Simulation summary

We ran G0W0@ωB97X-D3(BJ)//ωB97X-D3(BJ) on gaseous NClBr2 (name: dibromochloroamine) and found that its vertical ionization energy from occupied level 1 (counted from the HOMO, degenerate levels as one) is 10.0 eV, its vertical ionization energy from occupied level 2 (counted from the HOMO, degenerate levels as one) is 10.8 eV, its vertical ionization energy from occupied level 3 (counted from the HOMO, degenerate levels as one) is 11.2 eV, its vertical ionization energy from occupied level 4 (counted from the HOMO, degenerate levels as one) is 11.5 eV, its vertical ionization energy from occupied level 5 (counted from the HOMO, degenerate levels as one) is 12.4 eV and its vertical ionization energy from occupied level 6 (counted from the HOMO, degenerate levels as one) is 12.5 eV.

We ran DD-PBE0 on r2SCAN geometries on amorphous La2Si2O7 with one added In atom (q = +1, mean over supercells) (remark: not checked against measurements; a learned potential made the glass; a lower path may be missing) and found that its E_m for migration 10 Å away from the lowest-energy site is 2.60 eV.

When the gas-phase reaction SiCl(OH)3 + H2O → Si(OH)4 + HCl is calculated with transition-state theory with Eckart tunneling on CCSD(T)//ωB97X-D3(BJ) (remark: the same calculation in ωB97M-V missed its lab check on rates; part of the path wasn't followed, so the barrier may be higher), the log₁₀[k_∞(100 °C)/(cm³ molec⁻¹ s⁻¹)] is -22.5, the log₁₀[k_∞(200 °C)/(cm³ molec⁻¹ s⁻¹)] is -20.7, the log₁₀[k_∞(300 °C)/(cm³ molec⁻¹ s⁻¹)] is -19.6 and the log₁₀[k_∞(400 °C)/(cm³ molec⁻¹ s⁻¹)] is -18.7.

We ran r2SCAN on HSE06 geometries on a F(O)-F(i) pair in monoclinic ZrO2 (charge +1, spin 1/2, on the O site with 3 Zr at a mean 2.09 Å, about C1 symmetry, nucleus: Zr with 7 O at 2.06 to 2.27 Å, 2.16 Å from the atom with the most spin) and found that its quadrupolar coupling constant of ⁹¹Zr is 16.9 MHz and its spin-up minus spin-down electron count in the atom's Voronoi cell is -0.016 electrons.

We ran ωB97M-V/SMD//B3LYP-D4 on the Ge-Ge bond rupture of Ge(OH)-Ge under attack by HF2⁻ in aqueous solution, at a corner of a ten-atom cage of germanium with H caps, as on a (111) face (cluster model) (associative pathway, 3 additional explicit waters, etchant concentration 1 mol/L) (remark: this method missed its lab check; the change with temperature is unreliable; ωB97M-V's barriers for Ge and SiGe are far above those from measured etch rates) and found that its Δ‡G at 80 °C (greatest increase from the reactants or any preceding local minimum) is 141.5 kJ mol⁻¹ and its base-10 logarithm of the per-bond Eyring rate in s⁻¹ at 80 °C and an etchant concentration of 1 mol L⁻¹ is -8.1.

When BH2 adsorbed on Rh(211) with an B precoverage of 10.3 nm⁻² (slab area 1.07 × 10⁻¹⁴ cm² per cell) is calculated with rev-vdW-DF2, the shortest B–Rh bond length between adsorbate and surface is 2.14 Å, the shortest H–Rh bond length between adsorbate and surface is 1.69 Å and the largest B-H bond length inside the adsorbate is 1.39 Å.

When an O vacancy with 2 N in place of 2 O beside it near the interface of HfO2 on Si(001) (0.3 Å into amorphous HfO2 from interface 1, the upper Si(001) face against HfO2) is calculated with HISS (remark: one site in one model; one charge is only metastable; the defect moves or rebonds away from this site; includes a wider rearrangement of the stack; its rebonding leaves an atom further out short of a bond; the same calculation in HSE06 missed its lab check), the thermodynamic transition level ε(0/-1) relative to the Si valence band maximum is 3.53 eV and the thermodynamic transition level ε(0/-2) relative to the Si valence band maximum is 2.37 eV.

We ran r2SCAN+rVV10 on one H2 molecule in amorphous GeSe2 (at one cell's bottleneck, in a ring of 10 Ge and 10 Se atoms, centred 2.5 Å from the nearest atom of the undisturbed glass, closest contact H to Se 2.54 Å) (remark: not checked against measurements; a learned potential made the glass) and found that its permeation activation energy E_P (maximum along the most favorable pathway through the glass, measured from the free gas) is 0.19 eV, its diffusion barrier (highest point on the lowest-barrier path through the glass, relative to the lowest-energy site) is 0.30 eV and its zero-point contribution to the permeation barrier is 0.08 eV.